With r2SCAN, we obtain for B2 Hf1 Mo1 [No. 38] a net spin moment of 0.00 μB per atom.